Formula; Space group; Theory; Inverse range of the screening [Å⁻¹]
CaGeSe2; R-3m, No. 166; a fit to the RPA's screening (on r2SCAN's bands); 1.22
Cd5OS4; I-4m2; a fit to the RPA's screening (on r2SCAN's bands); 1.23